Calculated properties

Cr2V5Hf [I4/mmm] / r2SCAN / E_f: 0.24 eV atom⁻¹